Within RPBE on rescaled r2SCAN geometries, a free-standing wire, 0.81 nm across and running along [100], of tetragonal intermetallic Al₃Hf (I4/mmm) (Al3Ti-type (D022), 12 atoms per axial period, composition Al₉Hf₃, 300 K, transport along the wire) (remark: not checked against measurements; functionals differ widely on its moments) is found to have a ballistic conductance for a Fermi level shift of -0.2 eV of 3.79 G₀, a ballistic conductance for a Fermi level shift of -0.1 eV of 4.33 G₀, a ballistic conductance for a Fermi level shift of +0.1 eV of 3.60 G₀ and a ballistic conductance for a Fermi level shift of +0.2 eV of 3.97 G₀.